Relaxed structures from a DFT study of atomic H adsorbed on Co/Si-terminated CoSi(100) precovered with 8.5 Cl per nm²

They can include metastable forms and reference structures, such as a clean host or a free molecule. Learned potentials proposed many of the starting structures, and made any amorphous part.

A slab (Cl10Co48HSi48), relaxed in rev-vdW-DF2 with the first 48 atoms held:
107
Lattice="12.4992 0 0 -3.1248 9.3744 0 0 0 22.5" pbc="T T F"
Co 0 2.219 6
Co 6.25 2.219 6
Co 3.125 5.344 6
Co 9.374 5.344 6
Co 0 8.469 6
Co 6.25 8.469 6
Si 0.983 0 6.055
Si 7.232 0 6.055
Si 4.107 3.125 6.055
Si 10.357 3.125 6.055
Si 0.983 6.25 6.055
Si 7.232 6.25 6.055
Si 4.687 0.58 6.874
Si 10.937 0.58 6.874
Co 2.468 1.562 6.929
Co 8.718 1.562 6.929
Si 1.562 3.704 6.874
Si 7.812 3.704 6.874
Co -0.657 4.687 6.929
Co 5.593 4.687 6.929
Si -1.562 6.829 6.874
Si 4.687 6.829 6.874
Co 2.468 7.812 6.929
Co 8.718 7.812 6.929
Co 4.687 2.468 8.21
Co 10.937 2.468 8.21
Co 1.562 5.593 8.21
Co 7.812 5.593 8.21
Co -1.562 8.718 8.21
Co 4.687 8.718 8.21
Si 0.58 1.562 8.264
Si 6.829 1.562 8.264
Si 3.704 4.687 8.264
Si 9.954 4.687 8.264
Si 0.58 7.812 8.264
Si 6.829 7.812 8.264
Co 5.344 0 9.139
Co 11.594 0 9.139
Si 3.125 0.983 9.084
Si 9.374 0.983 9.084
Co 2.219 3.125 9.139
Co 8.469 3.125 9.139
Si 0 4.107 9.084
Si 6.25 4.107 9.084
Co -0.906 6.25 9.139
Co 5.344 6.25 9.139
Si 3.125 7.232 9.084
Si 9.374 7.232 9.084
Co 0.007 2.216 10.421
Co 6.246 2.208 10.427
Co 9.401 5.335 10.396
Co 3.141 5.35 10.434
Co 0.016 8.492 10.416
Co 6.234 8.458 10.425
Si 0.972 0.019 10.468
Si 4.108 3.101 10.539
Si 10.366 3.096 10.48
Si 7.239 6.243 10.451
Si 0.99 6.253 10.48
Si 4.104 9.357 10.521
Co 8.757 1.541 11.28
Si 1.578 3.651 11.319
Si 7.838 3.676 11.291
Co -0.635 4.635 11.325
Co 5.608 4.646 11.329
Si -1.54 6.793 11.278
Si 4.721 6.791 11.316
Co 8.732 7.773 11.297
Si 10.886 0.53 11.377
Si 4.69 0.618 11.35
Co 2.516 1.536 11.365
Co 2.444 7.825 11.419
Co 7.87 5.607 12.518
Co -1.599 8.704 12.523
Co 11.004 2.472 12.612
Co 1.584 5.562 12.569
Si 6.955 1.537 12.688
Si 9.972 4.676 12.723
Si 6.835 7.773 12.719
Si 0.504 7.923 12.715
Co 4.644 8.635 12.686
Si 0.584 1.502 12.772
Co 4.814 2.505 12.779
Si 3.709 4.619 12.812
Co 8.575 3.049 13.439
Co -0.874 6.204 13.406
Co 5.237 0.021 13.539
Co 2.181 3.024 13.524
Si 0.069 3.989 13.536
Co 5.371 6.065 13.498
Si 3.208 7.025 13.5
Si 9.478 7.119 13.506
Co 8.47 9.279 13.459
Si 6.488 4.09 13.564
Si 2.933 0.817 13.793
H 0.766 6.314 13.76
Si 9.998 1.376 14.364
Cl 5.239 9.317 14.858
Cl 5.183 1.684 15.025
Cl 7.658 3.615 15.439
Cl -0.743 4.891 15.384
Cl 2.382 7.724 15.357
Cl 8.671 7.928 15.383
Cl 2.43 3.599 15.597
Cl 2.392 0.16 15.724
Cl 5.326 6.059 15.661
Cl 10.539 1.787 16.338
